| Crystal | Case | Functional | Remark | Result |
|---|---|---|---|---|
| gas-phase reaction MgF2 → MgF + F | - | CCSD(T)//PBE0-D3(BJ) | not checked against measurements | bond dissociation enthalpy at 298 K 580.3 kJ/mol |
| gas-phase reaction FeF3 → FeF2 + F | - | PBE0-D3(BJ) | - | bond dissociation enthalpy at 298 K 333.3 kJ/mol; reaction entropy at 298 K and 1 bar 115 J/(mol K) |
| gas-phase reaction Hf(MeCp)H3 → Hf(MeCp)H2 + H | - | PBE0-D3(BJ) | not checked against measurements | bond dissociation enthalpy at 298 K 319.4 kJ/mol; reaction entropy at 298 K and 1 bar 130 J/(mol K) |
| gas-phase reaction InCl3(PH3) → InCl3 + PH3 | - | CCSD(T)//PBE0-D3(BJ) | - | bond dissociation enthalpy at 298 K 65.7 kJ/mol |
| gas-phase reaction PdCl2(tmeda) → PdCl(tmeda) + Cl | tmeda: tetramethylethylenediamine | r2SCAN-D4//PBE0-D3(BJ) | not checked against measurements | bond dissociation enthalpy at 298 K 348.3 kJ/mol |
| gas-phase reaction AlHI2 → AlHI + I | - | ωB97M(2)//PBE0-D3(BJ) | not checked against measurements | bond dissociation enthalpy at 298 K 340.0 kJ/mol |
| gas-phase reaction W(CO)5(NMe3) → W(CO)5 + NMe3 | - | ωB97M(2)//PBE0-D3(BJ) | this method missed its lab check | bond dissociation enthalpy at 298 K 162.4 kJ/mol |
| gas-phase reaction MgCp2(NH2Me) → MgCp2 + MeNH2 | - | ωB97M-V//PBE0-D3(BJ) in PySCF | not checked against measurements | bond dissociation enthalpy at 298 K 45.5 kJ/mol |
| gas-phase reaction InMeCl2 → InCl2 + Me | - | r2SCAN-D4//PBE0-D3(BJ) | not checked against measurements | bond dissociation enthalpy at 298 K 237.2 kJ/mol |
| gas-phase reaction WF6(SMe2) → WF6 + Me2S | - | r2SCAN-D4//PBE0-D3(BJ) | this method missed its lab check | bond dissociation enthalpy at 298 K 22.2 kJ/mol |
| gas-phase reaction IrH(PF3)4 → IrH(PF3)3 + PF3 | - | CCSD(T)//PBE0-D3(BJ) | not checked against measurements | bond dissociation enthalpy at 298 K 161.0 kJ/mol |
| the gas-phase reaction MoF3(OH)2 → MoF3(OH) + OH | - | ωB97M-V//PBE0-D3(BJ) | not checked against measurements | bond dissociation enthalpy at 298 K 331.8 kJ/mol; ΔG (298 K, 1 bar) 280 kJ/mol; ΔG (500 K, 1 bar) 245 kJ/mol; ΔG (700 K, 1 bar) 211 kJ/mol |